First-principles data

PBEsol predicts that InSc2AlN4 in P-4m2 (-0.75% biaxial strain in the (001) plane) has an ε_s of 11.9.

PBE+D3(BJ) predicts that bismuth tribromide in C2/m has an ε_s of 11.4.

PBE gives ordered Sc₀.₅In₀.₅N in P-3m1 (+2.4% uniaxial strain along [0001]) (remark: doubtful) an ε_s of 53.5.

PBEsol gives defect chalcopyrite HgGa2Se4 in I-4 (-1.5% uniaxial strain along [001]) (remark: doubtful) an ε_s of 13.5.